Calculated properties

gas-phase ligand exchange between AlCl3 and SiH(CH3)3 to form AlHCl2 and SiCl(CH3)3; PW6B95-D3(BJ)//ωB97X-D3(BJ) (remark: not checked against measurements); enthalpy change of the reaction at 298 K 31.0 kJ mol⁻¹